Calculated properties

| compound | symmetry | system | theory | remark | result | experiment |
|---|---|---|---|---|---|---|
| tetragonal RuCoNiAl<sub>3</sub> | P4mm | +2% biaxial strain in the (110) plane | r²SCAN | - | density of states within about 0.2 eV of the Fermi level 0.355 states/eV per atom; energy relative to the unstrained cell 12.09 meV/atom; mean in-plane stress, positive in tension 7.642 GPa | - |
| orthorhombic Fe<sub>3</sub>Se | Cmcm | - | WC | - | density of states within about 0.2 eV of the Fermi level 0.834 states/eV per atom; spin polarisation near the Fermi level -38.82 %; largest spin moment on one atom 2.751 μB | - |
| Ti2RhAl3 | P3m1 | - | HSE06 | - | density of states within about 0.2 eV of the Fermi level 0.368 states/eV per atom; shear modulus (Hill average) 51.48 GPa; Young's modulus (Hill average) 134.8 GPa; elastic constant C11 180.4 GPa; elastic constant C12 96.62 GPa; elastic constant C13 56.57 GPa | - |
| CaRhP | I41md | - | TM | - | density of states within about 0.2 eV of the Fermi level 0.458 states/eV per atom | - |
| tetragonal SiW | P4/nmm | - | LDA | - | density of states within about 0.2 eV of the Fermi level 0.233 states/eV per atom; mean Fermi velocity 4.885 10⁵ m/s | - |
| trigonal Co<sub>2</sub>Ge<sub>2</sub>Si | P-3m1 | - | HISS | - | density of states within about 0.2 eV of the Fermi level 0.220 states/eV per atom; shear modulus (Hill average) 34.74 GPa; Young's modulus (Hill average) 98.35 GPa; elastic constant C11 203.5 GPa; elastic constant C12 174.8 GPa; elastic constant C13 174.6 GPa | - |
| tetragonal WPt<sub>2</sub>Cu | P4/mmm | -0.75% biaxial strain in the (100) plane | r²SCAN | - | density of states within about 0.2 eV of the Fermi level 0.429 states/eV per atom; mean Fermi velocity 5.740 10⁵ m/s; energy relative to the unstrained cell 2.186 meV/atom; mean in-plane stress, positive in tension -3.416 GPa | - |
| hcp Pd | P6<sub>3</sub>/mmc | - | r²SCAN | - | density of states within about 0.2 eV of the Fermi level 2.256 states/eV per atom; shear modulus (Hill average) 31.42 GPa; Young's modulus (Hill average) 89.18 GPa; elastic constant C11 239.9 GPa; elastic constant C12 193.1 GPa; elastic constant C13 130.5 GPa | Pd (Fm-3m): shear modulus 43 GPa (polycrystal), Young's modulus 113 GPa (291 K) |
| orthorhombic V<sub>2</sub>Ni<sub>2</sub>PtPd | Pmm2 | -1.5% biaxial strain in the (100) plane | r2SCAN+SOC | - | density of states within about 0.2 eV of the Fermi level 0.806 states/eV per atom; energy relative to the unstrained cell 7.184 meV/atom; mean in-plane stress, positive in tension -5.796 GPa | - |
| cubic Ba<sub>2</sub>NaIn | Fm-3m | - | r²SCAN | - | density of states within about 0.2 eV of the Fermi level 0.954 states/eV per atom; mean Fermi velocity 2.570 10⁵ m/s | - |
| monoclinic Ba<sub>3</sub>MoSe<sub>6</sub> | C2/m | - | MGGAC | - | density of states within about 0.2 eV of the Fermi level 0.294 states/eV per atom | - |
| 1T-TiTe<sub>2</sub> | - | +3% shear strain between [1-100] and [11-20] | HISS | - | density of states within about 0.2 eV of the Fermi level 0.253 states/eV per atom; mean Fermi velocity 4.448 10⁵ m/s | - |
| tetragonal LuNbSi | P4/nmm | on the lattice of YNbSi | r²SCAN | - | density of states within about 0.2 eV of the Fermi level 0.962 states/eV per atom | - |
| tetragonal Ti<sub>2</sub>Mo<sub>2</sub>Cu | I4/mmm | - | rMS-RPBEl | - | density of states within about 0.2 eV of the Fermi level 0.973 states/eV per atom | - |
| trigonal GaZn<sub>5</sub> | P-3m1 | on the lattice of GaAl5 | r²SCAN | - | density of states within about 0.2 eV of the Fermi level 0.298 states/eV per atom; Drude plasma energy (mean over directions) 11.11 eV; Drude plasma energy (in the basal plane) 11.12 eV; Drude plasma energy (along c) 11.10 eV; resistivity times mean free path, ρλ (mean over directions) 6.377 10⁻¹⁶ Ω m²; resistivity times mean free path, ρλ (in the basal plane) 6.320 10⁻¹⁶ Ω m² | - |
| HfTaC2 | Pmmn | - | LDA | - | density of states within about 0.2 eV of the Fermi level 0.277 states/eV per atom | - |
| HgMn3SeTe3 | P3m1 | - | GGA-PBEsol | not the ground state | density of states within about 0.2 eV of the Fermi level 0.363 states/eV per atom; spin polarisation near the Fermi level -56.21 %; largest spin moment on one atom 4.434 μB | - |
| WN | P-62m | on the lattice of TaN | HSE06 | - | density of states within about 0.2 eV of the Fermi level 0.736 states/eV per atom | - |
| orthorhombic Zr<sub>3</sub>WSi<sub>2</sub> | Fmm2 | - | WC | - | density of states within about 0.2 eV of the Fermi level 0.611 states/eV per atom | - |
| A15 V3Pt | Pm-3n | +0.8% biaxial strain in the (001) plane | GGA-PBEsol | - | density of states within about 0.2 eV of the Fermi level 1.437 states/eV per atom; energy relative to the unstrained cell 2.576 meV/atom; mean in-plane stress, positive in tension 3.691 GPa | - |
| rhombohedral Ga<sub>5</sub>AsSb<sub>4</sub> | R3m | - | GGA-PBEsol | - | density of states within about 0.2 eV of the Fermi level 0.035 states/eV per atom | - |
| trigonal Sn<sub>3</sub>Se<sub>4</sub>Te<sub>2</sub> | P-3m1 | - | GGA-PBEsol | - | density of states within about 0.2 eV of the Fermi level 0.248 states/eV per atom | - |
| tetragonal AuCu<sub>2</sub>Zn | I4/mmm | - | TM | - | density of states within about 0.2 eV of the Fermi level 0.285 states/eV per atom; mean Fermi velocity 11.58 10⁵ m/s | - |
| cubic Sn<sub>3</sub>Ge<sub>5</sub> | P-43m | - | SCAN | - | density of states within about 0.2 eV of the Fermi level 0.069 states/eV per atom | - |